| Formula | Symmetry | Case | Theory | Remark | Surface energy [J/m²] |
|---|---|---|---|---|---|
| SrCuF4 | I4/mcm | (100) surface | r2SCAN+U+rVV10 | - | 0.7 |
| TiTe3 | P21/m | (10-3) surface | rev-vdW-DF2 | perhaps lowered by a distortion | 0.3 |
| ordered AgIn0.5Ga0.5S2 (121) surface | No. 82 | - | r2SCAN+rVV10 | - | 0.7 |
| Zn3TeS2 (110) surface | No. 119 | - | r2SCAN+rVV10 | - | 0.7 |
| CdTiNb2O8 | P2 | (11-1) surface | r²SCAN | - | 1.0 |
| Y3Cu2 | Cmmm | (041) surface | r²SCAN | - | 1.1 |
| Ta4H3Se2S6 (10-16) surface | No. 187 | - | r²SCAN | may be polar | 1.0 |
| PmIrSi2 (131) surface | No. 63 | - | r²SCAN | - | 1.5 |
| CaCuIn2 (041) surface | No. 63 | - | r²SCAN | - | 0.8 |
| Y4Pt3Ga | Pm | (101) surface | r²SCAN | - | 1.2 |
| Pd2CuGa6 | P-3m1 | (01-12) surface | r²SCAN | - | 1.0 |
| LaLu7Bi8O32 (111) surface | No. 79 | - | r²SCAN | - | 1.0 |
| Sr3IrO6 (100) surface | No. 14 | - | r2SCAN+rVV10 | perhaps lowered by a distortion | 1.2 |
| Ta5W4 (301) surface | No. 139 | - | r2SCAN+rVV10 | - | 3.3 |
| GdPt2Zn3 (21-30) surface | No. 191 | - | r²SCAN | - | 1.4 |
| ZrAu2Cd | Fm-3m | (110) surface | r²SCAN | - | 1.3 |
| Ta3B2 (111) surface | No. 127 | - | r²SCAN | - | 3.5 |
| InI2Br (10-2) surface | No. 1 | - | r2SCAN+rVV10 | - | 0.2 |
| Rh9Te16 (101) surface | No. 10 | - | r2SCAN+rVV10 | - | 0.5 |
| AgAlSiSe4 (121) surface | No. 82 | - | r2SCAN+rVV10 | - | 0.6 |
| Sr4Sb2Te (112) surface | No. 122 | - | r²SCAN | - | 0.6 |
| Cs2K4Zn2O5 | C2/m | (110) surface | r²SCAN | - | 0.3 |
| Ta3Pd (321) surface | No. 223 | - | r²SCAN | - | 2.8 |
| CaPdIn5 (113) surface | No. 123 | - | r²SCAN | - | 0.7 |
| Ir3AsSe7 (10-11) surface | No. 146 | - | r2SCAN+rVV10 | - | 1.1 |
| CuAuTe4 (010) surface | No. 13 | - | r2SCAN+rVV10 | - | 0.4 |
| YNiGa | Pnma | (210) surface, no spin | r²SCAN | - | 1.4 |
| PtCd7Sb16 (231) surface | No. 23 | - | r2SCAN+rVV10 | - | 0.4 |
| Li4OI2 | I4/mmm | (001) surface | r2SCAN+rVV10 | - | 0.1 |
| HfVTc (101) surface | No. 74 | - | r²SCAN | - | 3.0 |
| chalcopyrite lithium indium diselenide (101) surface | - | - | r2SCAN+rVV10 | - | 0.6 |
| Pd3Cu13 (111) surface | No. 38 | - | r²SCAN | - | 1.5 |